Simulation summary

r2SCAN+rVV10 run on SnSbSe2S2 [P-3m1, no. 164], element: Sb finished: range of the isomer shifts of ¹²¹Sb's sites = 0.28 mm/s, quadrupole coupling of ¹²¹Sb = 1.16 mm/s